DFT results

We ran DFT-r2SCAN on yttrium scandium gallium nitride (Y₂Sc₂Ga₃N₇) (Imm2) and found that its highest zone-center phonon frequency of the computed cell is 678.6 1/cm.
When Hf₃P₂S₃ (P-62m) is calculated with PET-OMAD-S (machine-learned potential), the highest zone-center phonon frequency of the computed cell is 407.9 1/cm.
When cesium potassium sodium selenide (Cs₃KNa₄Se₄) (P-43m) is calculated with PET-OMAD-S (machine-learned potential), the highest zone-center phonon frequency of the computed cell is 145.2 1/cm.
We ran DFT-PBEsol on matlockite-type BaFCl (P4/nmm) and found that its highest zone-center phonon frequency of the computed cell is 288.2 1/cm.
We ran DFT-PBEsol on AlB₃P₄ (P-43m) and found that its highest zone-center phonon frequency of the computed cell is 699.6 1/cm and its excess enthalpy over a mechanical mixture of F-43m AlP and F-43m BP is 256.2 meV/atom.
When NaLi3F4 (Pm-3m) is calculated with DFT-PBE, the highest zone-center phonon frequency of the computed cell is 456.4 1/cm and the excess enthalpy over a mechanical mixture of Fm-3m LiF and Fm-3m NaF is 70.93 meV/atom.
We ran PET-OMat-S+D3(BJ) (machine-learned potential) on 2H-SnS₂ (P-3m1) and found that its highest zone-center phonon frequency of the computed cell is 336.2 1/cm.
We ran PET-OMat-S (machine-learned potential) on indium gallium selenide (InGa₇Se₈) (P-42m) and found that its highest zone-center phonon frequency of the computed cell is 256.3 1/cm.